When Mg5Te4Se [P3m1] is calculated with r²SCAN+rVV10, the crystal density is 3.71 g cm⁻³, the energy relative to competing phases is 19 meV per atom and the cohesive energy (E_coh) is 3.28 eV/atom.
We ran r²SCAN+DMFT at 600 K with U = 5 eV, paramagnetic on Mg3NiO4 [Pm-3m] (u: 5.0, double counting: following, bands: r2scan, kelvin: 600) and found that its DMFT spectral gap in the paramagnetic state is 3.0 eV, its maximum persistent local moment μ_loc (one Cartesian component, paramagnetic DMFT) is 1.80 Bohr magnetons and its maximum root-mean-square z component of the instantaneous local moment in DMFT is 1.85 Bohr magnetons.